{"compound": "monoclinic hafnium oxide", "system": "silicon-for-hafnium substitution (Si_Hf), charge +1, spin 1/2, about C1 symmetry, nucleus: O with 3 Hf at 2.07 to 2.19 Å and 1 O at 2.19 Å, with the most spin", "method": "DD-PBE0 on HSE06 geometries", "¹⁷O isotropic hyperfine coupling constant [MHz]": -69.3, "A_dip(¹⁷O) (A∥ = A_iso + 2A_dip) [MHz]": -80.7, "¹⁷O CQ [MHz]": -7.28, "net unpaired spin inside the atomic Voronoi polyhedron [electrons]": 0.495}
{"compound": "4H-silicon carbide", "system": "oxygen–oxygen complex (O_C–O_C), 4H polytype, charge +1, spin 1/2, on the hexagonal site of C and the hexagonal site of C, about C1 symmetry, nucleus: O with 3 Si at 1.81 to 1.87 Å, part of the defect, 3.91 Å from the atom with the most spin", "method": "HSE06 hybrid DFT", "remark": "this charge is never the stable one", "¹⁷O isotropic hyperfine coupling constant [MHz]": -0.51, "A_dip(¹⁷O) (A∥ = A_iso + 2A_dip) [MHz]": -0.61, "¹⁷O CQ [MHz]": 6.69, "η_EFG": 0.05, "net unpaired spin inside the atomic Voronoi polyhedron [electrons]": 0.005, "PAW-sphere p spin population of the atom [electrons]": 0.003}
{"compound": "rutile tin dioxide", "space_group": "P4₂/mnm, #136", "system": "nitrogen-for-oxygen substitution (N_O), charge +3, spin 1, about C1 symmetry, nucleus: O with 1 N at 1.27 Å and 2 Sn at 2.30 to 2.31 Å, 1.27 Å from the atom with the most spin", "method": "PBEsol on HSE06 geometries", "remark": "this charge is never the stable one", "¹⁷O isotropic hyperfine coupling constant [MHz]": -7.28, "A_dip(¹⁷O) (A∥ = A_iso + 2A_dip) [MHz]": 18.7, "¹⁷O CQ [MHz]": -7.91, "net unpaired spin inside the atomic Voronoi polyhedron [electrons]": 0.435}
{"compound": "monoclinic zirconia", "space_group": "P2₁/c, #14", "system": "copper-for-zirconium substitution (Cu_Zr), charge +1, spin 1, about C1 symmetry, nucleus: O with 1 Cu at 1.80 Å and 2 Zr at 2.10 to 2.23 Å, 2.6 Å from the atom with the most spin", "method": "r²SCAN on HSE06 geometries", "remark": "a lower, rearranged state exists; in a test radical the isotropic part was over 25% off the all-electron value", "¹⁷O isotropic hyperfine coupling constant [MHz]": -3.58, "A_dip(¹⁷O) (A∥ = A_iso + 2A_dip) [MHz]": -4.75}
{"compound": "zinc oxide (ZnO)", "system": "copper–vacancy complex (Cu_Zn–V_Zn), charge -1, spin 1, about Cs symmetry, nucleus: O with 1 Cu at 1.82 Å and 2 Zn at 1.94 Å, 1.82 Å from the atom with the most spin", "method": "HSE06 hybrid DFT", "¹⁷O isotropic hyperfine coupling constant [MHz]": -18.1, "A_dip(¹⁷O) (A∥ = A_iso + 2A_dip) [MHz]": -29.0, "¹⁷O CQ [MHz]": -5.32, "η_EFG": 0.69, "net unpaired spin inside the atomic Voronoi polyhedron [electrons]": 0.414, "local s-channel spin population (PAW-sphere projection) [electrons]": 0.008}
{"compound": "anatase titanium dioxide", "system": "tin-for-titanium substitution (Sn_Ti), charge +1, spin 1/2, about C2v symmetry, nucleus: O with 3 Ti at 1.92 to 1.99 Å, 2.71 Å from the atom with the most spin, mean of 4 alike", "method": "PBEsol on HSE06 geometries", "¹⁷O isotropic hyperfine coupling constant [MHz]": -6.48, "A_dip(¹⁷O) (A∥ = A_iso + 2A_dip) [MHz]": -11.0, "net unpaired spin inside the atomic Voronoi polyhedron [electrons]": 0.071}
{"compound": "alpha-quartz GeO2", "space_group": "P3121", "system": "F on O's site, charge 0, spin 1/2, about C1 symmetry, nucleus: O with 2 Ge at 1.73 to 1.74 Å, 4.14 Å from the atom with the most spin", "method": "DD-PBE0 on HSE06 geometries", "remark": "this charge is never the stable one", "¹⁷O isotropic hyperfine coupling constant [MHz]": -3.66, "A_dip(¹⁷O) (A∥ = A_iso + 2A_dip) [MHz]": -1.05, "¹⁷O CQ [MHz]": -7.22, "net unpaired spin inside the atomic Voronoi polyhedron [electrons]": 0.006}
{"compound": "low quartz (silica)", "system": "magnesium–vacancy complex (Mg_Si–V_O), charge -1, spin 1/2, about C1 symmetry, nucleus: O with 1 Si at 1.55 Å and 1 Mg at 1.82 Å, 4.28 Å from the atom with the most spin", "method": "HSE06 hybrid DFT", "¹⁷O isotropic hyperfine coupling constant [MHz]": -2.72, "A_dip(¹⁷O) (A∥ = A_iso + 2A_dip) [MHz]": -1.31, "¹⁷O CQ [MHz]": -2.49, "η_EFG": 0.50, "net unpaired spin inside the atomic Voronoi polyhedron [electrons]": 0.008, "PAW-sphere p spin population of the atom [electrons]": 0.006}
{"compound": "HZO (HfZrO₄)", "space_group": "Pc, #7", "system": "copper-for-hafnium substitution (Cu_Hf), polar orthorhombic phase, Hf and Zr in alternate (001) planes, charge +1, spin 2, about C1 symmetry, nucleus: O with 1 Cu at 1.98 Å, 2 Zr at 2.14 to 2.34 Å and 1 Hf at 2.24 Å, 1.98 Å from the atom with the most spin", "method": "PBEsol on HSE06 geometries", "remark": "this charge is never the stable one; a lower, rearranged state exists; not a gapped ground state in this method", "¹⁷O isotropic hyperfine coupling constant [MHz]": -10.8, "A_dip(¹⁷O) (A∥ = A_iso + 2A_dip) [MHz]": -6.75, "¹⁷O CQ [MHz]": -3.60, "net unpaired spin inside the atomic Voronoi polyhedron [electrons]": 0.171}
{"compound": "θ-Al2O3", "space_group": "C2/m", "system": "vacancy of Al next to a vacancy of O, charge -2, spin 1/2, on the Al site with 4 O at a mean 1.77 Å and the O site with 3 Al at a mean 1.83 Å, about Cs symmetry, nucleus: O with 3 Al at 1.77 to 1.89 Å, 1.86 Å from the atom with the most spin, mean of 2 alike", "method": "PBEsol on HSE06 geometries", "¹⁷O isotropic hyperfine coupling constant [MHz]": -20.4, "A_dip(¹⁷O) (A∥ = A_iso + 2A_dip) [MHz]": -2.00, "¹⁷O CQ [MHz]": 3.11, "net unpaired spin inside the atomic Voronoi polyhedron [electrons]": 0.018}
{"compound": "cubic Y2O3", "space_group": "Ia-3", "system": "vacancy of Y, charge +1, spin 1, on the Y site with 6 O at a mean 2.28 Å, about C1 symmetry, nucleus: O with 3 Y at 2.15 to 2.23 Å, 3.14 Å from the atom with the most spin", "method": "r²SCAN on HSE06 geometries", "remark": "the state is in doubt; in a test radical the isotropic part was over 25% off the all-electron value", "¹⁷O isotropic hyperfine coupling constant [MHz]": -6.99, "A_dip(¹⁷O) (A∥ = A_iso + 2A_dip) [MHz]": -7.76}